First-principles data

1. amorphous In-Ga oxide (In:Ga = 1:5), O atom (neighbours Ga at 1.95 Å (which has 4 O), Ga at 1.98 Å (5 O), Ga at 2.01 Å (5 O), Ga at 2.27 Å (5 O); 3.87 Å from the defect) at an O vacancy (charge +2; the missing O was bonded to 1 In and 2 Ga; nearest metals Ga at 2.4 Å, Ga at 2.6 Å, In at 2.6 Å, In at 3.0 Å and Ga at 3.1 Å), 1 eV broadening, energy scale calibrated to ZnO's measured peak: LAK with a full core hole on r2SCAN geometries (remark: such values missed their lab check; a learned potential made the glass; includes a lasting rearrangement of the glass) rising-edge energy at 0.25 Mb in the O K-edge absorption spectrum 532.55 eV, spectral centroid Ec of the oxygen K-edge absorption in the range 528 to 548 eV 538.78 eV, energy of the 1st of 3 peaks in the oxygen K-edge X-ray absorption spectrum 534.9 eV, absorption peak position E_peak at the O K edge (peak 2 of 3) 541.4 eV, energy of the 3rd of 3 peaks in the O K-edge XAS spectrum 546.1 eV
2. ordered Hf₀.₅Zr₀.₅O₂ [Pc], Si_Hf-W_Hf pair, polar orthorhombic phase, Hf and Zr in alternate (001) planes, charge -1, spin 3/2, about C1 symmetry, nucleus: W with 6 O at 2.06 to 2.18 Å, part of the defect and with the most spin: PBEsol on HSE06 geometries (remark: transition-metal guests' couplings missed their lab check; much of the isotropic part may be the PAW potential's error; the PAW potential made test molecules' isotropic parts too large; the orbital term is left out, and may be large; the isotropic part lacks core polarization) A_iso(¹⁸³W) -59.6 MHz
3. vacant O site near the interface of the Hf₀.₅Zr₀.₅O₂/SiO₂ stack on the (001) face of Si, 0.2 Å into the Si from interface 4, the lower (001) face of Si against SiO2, at a site bonded to 2 Si, Fermi level at the VBM of Si, against O2 molecules: DFT-r2SCAN (remark: one site in one model; not checked against measurements) E_f (q = 0) 4.69 eV, E_f (q = -1) 6.98 eV, E_f (q = -2) 8.05 eV
4. ZrO₂ (polar orthorhombic, No. 29) doped with Ba and W on 3.12% and 3.12% of the cation sites respectively, fully relaxed, one Zr₃₀BaWO₆₄ SQS, uniform shift-across (SA) switching path through Pbcm, O passing through the cation planes: HSE06 on r2SCAN+rVV10 geometries calculated electronic band gap (at the transition state) 3.7 eV
5. Ti(N(CH3)2)3Cp adsorbed on Si-terminated C54-TiSi2(111) precovered with 3.3 N(CH3)2 per nm², lateral cell area: 1.82 nm²: rev-vdW-DF2 (remark: this method missed its lab check on clean surfaces; it binds differently on the clean surface) ΔΔE_ads vs. clean surface (positive = weaker binding) 0.54 eV
6. amorphous Ga-Zn oxide (Ga:Zn = 1:2), O atom (neighbours Ga at 1.80 Å (which has 4 O), Ga at 1.83 Å (4 O), Zn at 1.96 Å (4 O)), defect-free, quenched sample 7, 1 eV broadening, energy scale calibrated to ZnO's measured peak: LAK with a full core hole on r2SCAN geometries (remark: such values missed their lab check; a learned potential made the glass) rising-edge energy at 0.25 Mb in the O K-edge absorption spectrum 532.70 eV, spectral centroid Ec of the oxygen K-edge absorption in the range 528 to 548 eV 538.77 eV, energy of the 1st of 2 peaks in the oxygen K-edge X-ray absorption spectrum 537.0 eV, absorption peak position E_peak at the O K edge (peak 2 of 2) 542.9 eV
7. pristine Ru(0001) slab, loss peak (mostly the Si-H stretch of SiH bonded to three Ru) in the infrared difference spectrum (after less before, reacting groups only, field normal to the surface, 20 cm-1 line width) of the step SiH3* → SiH2* + H* (earlier: SiH4 dissociates at its bond to H), A_cell = 1.0 nm²: r2SCAN+rVV10 (remark: such values missed their lab check in r2SCAN+rVV10; other bonds also changed, which the equation doesn't show; the product may have lower forms) harm. freq. 2210 1/cm
8. Si–N bond cleavage in Si(NH₂)(OH)₂-NH₂ (a silicon nitride cluster model) by OH⁻ with N(CH₃)₄⁺ in aqueous solution, 3 extra explicit H2O, [preassociated etchant] = 1 M, associative mechanism: r2SCAN-D4/SMD//B3LYP-D4 (remark: this method missed its lab check) G_rel of the reactant complex (RC) at 25 °C, with the infinitely separated reactants set to zero -11.9 kJ/mol, first transition-state free energy with respect to infinitely separated reactants (silicon–oxygen bond formation and hydrogen transfer, 25 °C) 47.4 kJ/mol, Gibbs free energy of the first intermediate (adduct) relative to the separated reactants at 25 °C 17.0 kJ/mol, relative Gibbs energy of TS2 (hydrogen transfer, 25 °C, separated reactants as zero) 27.7 kJ/mol, relative Gibbs energy of the adduct INT2 (25 °C, separated reactants as zero) -3.9 kJ/mol, Gibbs energy of the third reaction intermediate (adduct) minus the summed Gibbs energies of the individual reactants at 25 °C -1.6 kJ/mol